Computed values

1. infinite-layer CaCuO2, Bi_Ca, 1 in every 8 substituted: HSE06 DOS near EF (about ±0.4 eV) 0.128 states/eV per atom
2. Mg3Pd2Ag3 in P-62m, neutral Va_Ag, 24-atom supercell: r2SCAN+rVV10 DOS near EF (about ±0.4 eV) 0.305 states/eV per atom
3. Ta2WMoC4 in P3m1, neutral Ta_W, 32-atom supercell: r2SCAN DOS near EF (about ±0.4 eV) 0.513 states/eV per atom
4. Ti4Ni4GeSi3 in Pm, Sc_Ti (next to 1 Ge, 6 Ni and 4 Si), 25% Sc substitution: LDA DOS near EF (about ±0.4 eV) 0.620 states/eV per atom
5. ScVAu4 in P4/mmm, Ag_Au (next to 5 Au, 4 Sc and 1 V), 1 in every 16 substituted: r2SCAN+rVV10 DOS near EF (about ±0.4 eV) 0.455 states/eV per atom, spin polarization ratio near the Fermi energy 29.93 %, M_tot per cell 7.615 Bohr magnetons, maximum spin magnetic moment on a single atom 2.187 Bohr magnetons
6. Nb3CN2 in P21: TASK DOS near EF (about ±0.4 eV) 0.320 states/eV per atom
7. Ca4GaP in P4/mmm, neutral Ga_P, 24-atom supercell: BEEF-vdW DOS near EF (about ±0.4 eV) 0.643 states/eV per atom
8. Ti2TaSi4Ge2 in C2: r2SCAN DOS near EF (about ±0.4 eV) 0.300 states/eV per atom, G_VRH 133.6 GPa, polycrystalline Young's modulus (Hill) 311.9 GPa, ΔH_mix relative to Ti2TaGe6 (C222) and Ti2TaSi6 (C222) 16.75 meV atom⁻¹, Poisson's ratio νH in the Hill approximation 0.167, longitudinal sound velocity vl (polycrystalline) 7.056 km/s
9. ScAgGa in P63/mmc, Ta_Sc, 1 in every 12 substituted: PBEsol DOS near EF (about ±0.4 eV) 0.586 states/eV per atom
10. Hf4ZrC2N3 in I4mm, neutral Va_N (site 3 of 3), 50-atom supercell: HISS DOS near EF (about ±0.4 eV) 0.198 states/eV per atom
11. SnGe4Si9 in R3m, neutral Ge_Si (site 8 of 9), 42-atom supercell: PBEsol DOS near EF (about ±0.4 eV) 0.100 states/eV per atom
12. Mg14InBi in P4/mmm, neutral In_Mg (site 3 of 5), 32-atom supercell: AM05 DOS near EF (about ±0.4 eV) 0.419 states/eV per atom
13. Zr2Ru3PdSi3 in Amm2, neutral Ru vacancy (site 2 of 2), 36-atom cell: r2SCAN+SOC DOS near EF (about ±0.4 eV) 0.489 states/eV per atom
14. La2Cu3GaGe4 in P-4m2, Pb_Ge (site 1 of 3), 1 in every 16 substituted: LDA DOS near EF (about ±0.4 eV) 0.265 states/eV per atom
15. SrCaPd4Sn2 in P-6m2, Ba_Ca, 1 in every 4 substituted: PBEsol DOS near EF (about ±0.4 eV) 0.497 states/eV per atom
16. Ti6Ta2Mo in P-3: LDA DOS near EF (about ±0.4 eV) 1.200 states/eV per atom
17. Tl2WCl4Br2 in C2/m, neutral Cl_Br, 36-atom supercell: r2SCAN DOS near EF (about ±0.4 eV) 0.797 states/eV per atom
18. Zr4InGe in P4/mcc, neutral Va_Zr, 24-atom supercell: HSE06 DOS near EF (about ±0.4 eV) 0.615 states/eV per atom
19. TaRhNiCu in I-4m2: HSE06 DOS near EF (about ±0.4 eV) 0.354 states/eV per atom
20. Pd2P in Fm-3m: PBEsol DOS near EF (about ±0.4 eV) 0.677 states/eV per atom
21. zirconium monosulfide (ZrS) in P4/nmm, O_S, 1 in every 16 substituted: r2SCAN DOS near EF (about ±0.4 eV) 0.571 states/eV per atom
22. Ta2Pt9Al in P4/mmm, neutral Va_Ta, 24-atom supercell: HISS DOS near EF (about ±0.4 eV) 0.345 states/eV per atom
23. Ge2BiInTe5 in P3m1: r2SCAN+rVV10 DOS near EF (about ±0.4 eV) 0.274 states/eV per atom
24. Zr3V2C5 in C2/m: HISS DOS near EF (about ±0.4 eV) 0.258 states/eV per atom